First-principles data

With HSE06-D3(BJ)//r2SCAN+rVV10, we obtain for the reaction O-H* + Ru(PhEt)(Et-chd) → O-Ru(PhEt)(Et-chd·H)* (Ru(PhEt)(Et-chd) = (1-ethyl-1,4-cyclohexadiene)(ethylbenzene)ruthenium) at a full inhibitor layer of (dimethylamino)trimethylsilane (bound by SiMe3(NMe2) + H* → SiC3H9* + C2H7N; 0.7 per nm²) on methylated amorphous SiO2 as a model for SiOCH, with 2.8 Si–CH3 nm⁻² and 1.4 OH nm⁻² (1.45 nm² cell) (remark: not checked against measurements; a spectator ligand has slipped on or left its metal; crowded by its periodic images; one patch of a glass that a learned potential made; the slab may have a lower form) an energy barrier with respect to the adsorbed state of 2.29 eV.